Within PET-OMAD, anharmonic (SCPH), on a structure that the potential relaxed and DFT didn't, AgHg2BSe4 (space group I-4, tetragonal) (temperature: 300) is found to have a lowest static phonon frequency in the supercell at room temperature (SCPH, machine-learned potential) of 18 cm^-1, a lowest cell-doubling ω_static (SCPH, 300 K, MLIP) of 19 cm^-1, a static ω(Γ) of the lowest optical mode, if IR-active, at room temperature (SCPH, MLIP) of 20 cm^-1, an anharmonicity measure σ including zero-point motion at room temperature from SCPH with a machine-learned potential of 0.33, a MLIP-based SCPH lattice vibrational free energy at room temperature of -44.0 meV/atom and a lowest temperature of dynamical stability from SCPH with an MLIP of 0.0 K.